{"formula": "α-quartz SiO2", "case": "P_Si-H_i associate, net spin 1 μB at charge -1 and 0 μB at charge -2, in a metastable form at charge -2", "xc": "HISS", "remark": "one charge is never the lowest (negative U); a lower electronic state was found; the pair isn't bound at some charges; one vibration describes it poorly; such values missed their lab check", "Huang–Rhys factor in charge state -1, starting from the geometry of charge state -2": 66, "ħω_eff, charge state q = -1, along the -1/-2 configuration coordinate [meV]": 38, "Huang–Rhys factor in charge state -2, starting from the geometry of charge state -1": 99, "ħω_eff, charge state q = -2, along the -1/-2 configuration coordinate [meV]": 22, "luminescence band width at 0 K for capture of a hole by the defect with charge -2 [eV]": 0.61}